First-principles data

- Pd₂Au₄In₅Sn₃ (P1, #1): DFT-PBEsol heat of formation -0.27 eV/atom
- Ca3RhCu (Pmmn), (100) surface, 12.6 Å film: rev-vdW-DF2 (remark: doubtful) D(E) averaged from about 0.2 eV below to about 0.2 eV above E_F 0.596 states/eV per atom
- Hf3PtAl3Ge2 (P31m): DFT (r2SCAN) a 6.795 Å, cell parameter along the c axis 3.867 Å
- AuAsO4 (I-4), (100) surface, 15.1 Å film: MACE-MPA-0 (machine-learned potential) surface energy σ 0.29 J/m^2